At the LAK on r2SCAN geometries level, an H atom (neighbours Zn at 1.68 Å (which has 3 O), In at 1.96 Å (5 O); nearest O at 2.67 and 2.70 Å) at interstitial H (charge -1; as H on metal; nearest metals Zn at 1.7 Å, In at 2.0 Å, In at 2.8 Å, In at 3.0 Å and Zn at 3.1 Å) in amorphous multicomponent oxide with In, Ga and Zn cations in a mole ratio of 5:1:6 (remark: such values missed their lab check, which had only other elements; a learned potential made the glass; usually not the lowest form at this charge) shows a quadrupole coupling C_Q of ²H of 0.049 MHz and a field-gradient asymmetry η of 0.48. According to r2SCAN+rVV10, a regular carbon-carbon bond close to the polar-face 4H-SiC/SiO₂ interface in model 4 (1.1 Å into the 4H-SiC from interface 1, the Si face, (0001), of 4H-SiC against SiO2, total charge 0, reaction: C-C + H2 → C-H + H-C) (remark: one path at one site in one model; not checked against measurements) has a forward barrier of 3.55 eV, a reverse barrier of 3.33 eV and a reaction energy (final less initial state) of 0.22 eV. According to harmonic transition-state theory on RPBE//rev-vdW-DF2, the reaction HCl* → Cl* + H* on Al/Rh-terminated RhAl(110) has a log10 of the forward rate constant in s⁻¹ (200 °C) of 10.1, a log10 of the forward rate constant in s⁻¹ (300 °C) of 10.5, a log10 of the forward rate constant in s⁻¹ (400 °C) of 10.7, a log10 of the backward rate constant in s⁻¹ (300 °C, per site at unit coverages) of 1.7 and a log10 of the reaction probability per collision from the gas (300 °C) of -3.4. At the r2SCAN+rVV10 level, Ru(0001) under a methylated silica monolayer that faces it with 4 metal-bound oxygens per Si8O12 cell (a model of a low-k dielectric) (remark: an idealized interface) shows a shortest Ru-O distance of 2.19 Å, a shortest Ru-Si distance of 3.34 Å, a work function including the monolayer's own dipole of 3.59 eV and a Bader charge of the monolayer per cell of -2.44 e.